Q: What does transition-state theory on rev-vdW-DF2//r²SCAN+rVV10 (no better than guessing on published processes) give for the initial uptake of (2,4-dimethylpentadienyl)(ethylcyclopentadienyl)ruthenium after the inhibitor acetylacetone (enol) (100 Pa; a full layer wherever it stays) on clean TiN(100) vs. amorphous Si3N4 (4.3 NH2/nm², 4.3 NH/nm²) (precursor at 10 Pa) (remark: this method missed its lab check on sticking probabilities; first steps on ideal surfaces, not a film's selectivity; one patch of a glass that a learned potential made; the slab has a lower form; this approach missed its lab check on selectivity; uptake on Si3N4 may be too low; uptake on TiN(100) is rough)?
A: The lg of the uptake rate on TiN(100) relative to that on Si3N4, at 250 °C is -41.4 and the lg of the uptake rate on TiN(100) relative to that on Si3N4, at 350 °C is -35.7.